triclinic C₁₀H₂F₄O₂Te (P1̄, no. 2) by r2SCANh => theoretical band gap 3.52 eV
hexagonal IrSr₃ (P6₃22, no. 182) by HSE06 hybrid DFT => theoretical band gap 0.00 eV
SnAs (C2/m) by HSE06 hybrid DFT => theoretical band gap 0.50 eV
cubic RhMoTi₂ (Fm3̄m, no. 225) by vdW-DF-cx => theoretical band gap 0.00 eV
trigonal ordered Hg₀.₅Cd₀.₅Se₀.₅Te₀.₅ (P3m1, no. 156) by HSE06 hybrid DFT => theoretical band gap 0.21 eV
LaBiIn2O6 (Pmn21), +1% biaxial strain in the (010) plane by r2SCAN meta-GGA => theoretical band gap 3.34 eV
BaWO4 (Cmcm) by DFT-LDA => theoretical band gap 2.06 eV
trigonal Al₂CuNiRh (P3m1, no. 156), 3 GPa by TM => theoretical band gap 0.00 eV
tetragonal ordered Zr₀.₅Ti₀.₅FeIrIn (P4̄m2, no. 115) by HLE17 => theoretical band gap 0.00 eV
tetragonal hafnium oxide by HSE06@PBE => theoretical band gap 6.54 eV [expt.: HfO2 (monoclinic, P21/c): band gap 6.0 eV (approximate)]
monoclinic Ga₄NP₂As (Cm, no. 8), -1.5% [001] uniaxial strain by DFT (PBEsol) => theoretical band gap 0.00 eV
AlGa3TeSeS2 (P1) by HSE06+D3 => theoretical band gap 1.81 eV
rhombohedral DyRbO₂ (R3̄m, no. 166) by HSE06 hybrid DFT => theoretical band gap 0.00 eV
rhombohedral Cd₄PbSe₅ (R3m, no. 160), cell parameters taken from PbCd₄S₅ by DFT (PBEsol) => theoretical band gap 0.93 eV
tetragonal CaSr₂BaSb₂O (I4mm, no. 107) by DFT (PBEsol) => theoretical band gap 0.80 eV
orthorhombic ordered In₀.₅Al₁.₅SeTe₂ (Imm2, no. 44) by HSE06 hybrid DFT => theoretical band gap 0.00 eV
Pb2KCuS2F2 (P-4m2) by HSE06 hybrid DFT => theoretical band gap 2.37 eV
monoclinic TiPt₃TeSe₇ (Cm, no. 8), (001) biaxial strain, ε = +0.8% by BEEF-vdW (remark: doubtful: it relaxed to a cell whose proportions differ from the given one's by over 8%) => theoretical band gap 0.00 eV
tetragonal VYSrBaO₆ (I4̄, no. 82) by DD-PBE0 => theoretical band gap 3.02 eV
trigonal Hg₂PbSSe₂ (P3m1, no. 156) by vdW-DF-cx => theoretical band gap 0.00 eV
tetragonal WCd₃N₄ (I4̄2m, no. 121) by DFT (PBEsol) => theoretical band gap 0.98 eV
HfIr5In4 (P4/mmm) by DFT (PBEsol) => theoretical band gap 0.00 eV
Pb2SnS3 (Immm), started as Immm by HISS => theoretical band gap 0.53 eV
tetragonal SnPb₄STe₄ (I4/mmm, no. 139), -1.6% [001] uniaxial strain by HSE06 hybrid DFT => theoretical band gap 0.63 eV